Computed values

Formula; System; Theory; Remark; Share of the assigned vibration in the band [%]
a-SiO2 with 4.1 surface OH sites per nm²; "band of the symmetric Si-Cl stretch of Cl bonded to Si (mixed with the skeletal bend at SiH bonded to two Cl and O; one mode per cell) at the reacting site before the step O-SiHCl2* + H2O → O-SiHCl(OH)* + HCl (earlier: SiHCl3 binds at O-H and loses Cl as HCl), 1.5 nm² cell"; r2SCAN+rVV10; "one small patch, and a learned potential made the glass; less sure, as it couples to atoms that were held"; 67
clean (2 × 1) Si(001) surface; band of the twist of SiH2 bonded to C and Si (one mode per cell) at the reacting site after the step Si2H6(g) → Si2H5* + H* (at the two atoms of one dimer (bare Si and bare C)), 2.4 nm² cell; r2SCAN+rVV10; the product may have lower forms; 60